Computed values

| formula | space group | system | method | remark | result |
|---|---|---|---|---|---|
| YNiGe₂ | Cmcm | (100) surface, slab thickness = 6.1 Å | HSE06 | - | average DOS within approximately ±0.2 eV of the Fermi level 0.625 states/eV per atom |
| Ti₂RuB₂ | P4/mbm | - | LDA | - | average DOS within approximately ±0.2 eV of the Fermi level 0.220 states/eV per atom |
| Co2Ni3Cu2 | I4mm | (100) surface, 6.1 Å film | SOGGA | - | average DOS within approximately ±0.2 eV of the Fermi level 1.042 states/eV per atom; spin polarisation near the Fermi level -65.45 %; largest single-site spin moment (m_max) 1.895 Bohr magnetons |
| Sc₅PtNi₄ | P4/mmm | (101) surface, slab thickness = 9.3 Å | vdW-DF3-opt2 | - | average DOS within approximately ±0.2 eV of the Fermi level 0.756 states/eV per atom |
| ScZr2Fe | - | (001) film, about 8 Å thick (on the ordered crystal's own axes), with Mn for the outermost Fe | PBEsol | - | average DOS within approximately ±0.2 eV of the Fermi level 1.351 states/eV per atom |
| RhPd8 | I4/mmm | (110) surface, 17.4 Å film | HSE06 | - | average DOS within approximately ±0.2 eV of the Fermi level 1.163 states/eV per atom |
| Sc₂PdZn₆ | C2/m | (110) surface, slab thickness = 9.5 Å | PBEsol | - | average DOS within approximately ±0.2 eV of the Fermi level 0.581 states/eV per atom |
| WPtAu | P4/nmm | (100) surface, slab thickness = 6.9 Å | PBEsol | - | average DOS within approximately ±0.2 eV of the Fermi level 0.695 states/eV per atom |
| La2YNi2B2N3 | I4/mmm | (100) surface, 5.5 Å film | HISS | doubtful | average DOS within approximately ±0.2 eV of the Fermi level 0.340 states/eV per atom |
| CoB | I41/amd | (110) surface, 5.2 Å film | r2SCAN | - | average DOS within approximately ±0.2 eV of the Fermi level 0.622 states/eV per atom |
| thorium monoselenide | - | slab model of the (110) surface, t ≈ 10 Å, outermost Th atoms replaced with Y | v2-sregTM | - | average DOS within approximately ±0.2 eV of the Fermi level 0.705 states/eV per atom |
| PdAuCuSn₂ | - | slab model of the (112̄0) surface, slab thickness of about 9 Å, indexed in the ordered cell, Sn atoms nearest the surface replaced with Bi | PBEsol | - | average DOS within approximately ±0.2 eV of the Fermi level 0.395 states/eV per atom |
| MgRh2Si | Fm-3m | (110) surface, 8.4 Å film | HSE06 | - | average DOS within approximately ±0.2 eV of the Fermi level 0.332 states/eV per atom |
| HfTiCoIn | P4mm | - | r2SCAN | - | average DOS within approximately ±0.2 eV of the Fermi level 0.803 states/eV per atom; Fermi velocity averaged over the Fermi surface 2.629 10⁵ m/s; spin polarisation near the Fermi level 5.27 %; largest single-site spin moment (m_max) 1.253 Bohr magnetons |
| Y2RhZn6 | P-3m1 | (11-20) surface, 8.4 Å film | r2SCAN | - | average DOS within approximately ±0.2 eV of the Fermi level 0.584 states/eV per atom |
| Ni₃Cu | P4/mmm | - | vdW-DF-cx | - | average DOS within approximately ±0.2 eV of the Fermi level 1.349 states/eV per atom; Fermi velocity averaged over the Fermi surface 2.275 10⁵ m/s; spin polarisation near the Fermi level -72.35 %; largest single-site spin moment (m_max) 0.608 Bohr magnetons |
| SrPt2GaGe | P4/nmm | (100) surface, 4.3 Å film | r2SCAN | doubtful | average DOS within approximately ±0.2 eV of the Fermi level 0.419 states/eV per atom |
| NiAu2Zn | P4mm | (110) surface, 6.0 Å film | HSE06 | - | average DOS within approximately ±0.2 eV of the Fermi level 0.320 states/eV per atom |
| CaAu₂GaAl | - | slab model of the (100) surface, thickness ≈ 8 Å | PBEsol | - | average DOS within approximately ±0.2 eV of the Fermi level 0.578 states/eV per atom |
| Sc₂ZrO | Cmmm | (100) surface, slab thickness = 7.2 Å | MVS | - | average DOS within approximately ±0.2 eV of the Fermi level 0.846 states/eV per atom |
| Sr₃InAlSi₂ | Imm2 | (100) surface, slab thickness = 8.5 Å | LDA | - | average DOS within approximately ±0.2 eV of the Fermi level 0.507 states/eV per atom |
| RhPdAs | P-62m | (10-10) surface, 22.3 Å film | r2SCAN+D3(BJ) | - | average DOS within approximately ±0.2 eV of the Fermi level 0.305 states/eV per atom |
| Ba₃SrPt₃ | R3̄ | (112̄0) surface, slab thickness = 9.3 Å | r2SCAN | - | average DOS within approximately ±0.2 eV of the Fermi level 0.500 states/eV per atom |
| Sc₃PdAl₃Si₂ | P6̄2m | (101̄0) surface, slab thickness = 17.1 Å | PBEsol | - | average DOS within approximately ±0.2 eV of the Fermi level 0.392 states/eV per atom |
| Hf₃Cr₂N₅ | I4/mmm | - | r2SCAN | - | average DOS within approximately ±0.2 eV of the Fermi level 0.297 states/eV per atom; spin polarisation near the Fermi level 28.21 %; largest single-site spin moment (m_max) 2.891 Bohr magnetons |
| Pd₄Au₅ | - | slab model of the (001) surface, t_film ≈ 12 Å, surface ∥ parent {100}_cubic, outermost Au → Zn | r2SCAN | - | average DOS within approximately ±0.2 eV of the Fermi level 0.447 states/eV per atom |
| HfTaSe₂Te₂ | C2/m | freestanding sheet, 2 monolayers | r2SCAN+D3(BJ)-ATM | doubtful | average DOS within approximately ±0.2 eV of the Fermi level 0.477 states/eV per atom |
| MoAl₄ | I4/m | (100) surface, slab thickness = 9.8 Å | LDA | - | average DOS within approximately ±0.2 eV of the Fermi level 0.610 states/eV per atom |
| LaRuFeSi₂ | I4̄m2 | (100) surface, slab thickness = 8.2 Å | PBEsol | - | average DOS within approximately ±0.2 eV of the Fermi level 0.749 states/eV per atom; spin polarisation near the Fermi level -10.35 %; largest single-site spin moment (m_max) 2.124 Bohr magnetons |
| Pd5Ni | P4/mmm | (110) surface, 3.8 Å film | BEEF-vdW | doubtful | average DOS within approximately ±0.2 eV of the Fermi level 1.757 states/eV per atom; spin polarisation near the Fermi level -41.14 % |
| Mn₂Fe₂Co | R3m | (112̄0) surface, slab thickness = 4.8 Å | PBEsol | doubtful | average DOS within approximately ±0.2 eV of the Fermi level 1.318 states/eV per atom; spin polarisation near the Fermi level -3.31 %; largest single-site spin moment (m_max) 2.918 Bohr magnetons |
| Mg2Zn3Al2 | C2/m | - | optB88-vdW | - | average DOS within approximately ±0.2 eV of the Fermi level 0.297 states/eV per atom |